DFT results

NbMn4Si2 in P4_2/mnm was studied in r²SCAN, where its ρ equals 6.53 g/cm³, its E_hull (compound itself excluded from the hull) equals 146 meV per atom, its cohesion energy equals 4.38 eV per atom and its total DOS at the Fermi energy equals 0.57 per eV per atom. BePtSe3 in P6_3/mmc was studied in r²SCAN+rVV10, where its ΔE_f equals -0.55 eV per atom.